r2SCAN+rVV10 gives monoclinic Ag₂Ga₂Te₃S (C2) an isochoric specific heat at 298 K of 0.247 J/(g K). r2SCAN and HSE06 predicts that cubic MnCr₂Se₄ (Fd-3m) has a static dielectric constant of 10.8. r2SCAN+SOC gives electrons in monoclinic Pt₃Si (remark: The undoped crystal's own electrons and holes change the coefficient by 10 μV/K or more up to 10²¹ per cm³ at 300 K, up to 10²¹ at 600 K and up to 10²¹ at 900 K, and the second set's often at heavier doping and lower temperature too. Those values, of which some even have their sign reversed, hang on the overlap, and on giving electrons and holes the same relaxation time) a Seebeck coefficient at 600 K (doping 1e+18 per cm³) of 13 μV/K, a Seebeck coefficient at 600 K (doping 1e+19 per cm³) of 12 μV/K, a Seebeck coefficient at 600 K (doping 1e+20 per cm³) of 8 μV/K and a Seebeck coefficient at 600 K (doping 1e+21 per cm³) of -30 μV/K. DFT-HSE06 gives tetragonal potassium niobium oxide an electronic permittivity of 4.68, a refractive index of 2.16, a birefringence of 0.175, a reflectance below the gap of 0.135 and an electronic polarisability of 8.53 Å³ per formula unit. Measurements on KNbO3 (Amm2) find an electronic permittivity of 4.5 (single crystal, at 1060 nm, square of refractive index at 1.06 um) and a refractive index of 2.3. Measurements on KNbO3 (orthorhombic, Amm2) find a size of the birefringence of 0.1789 (single crystal, at 532 nm).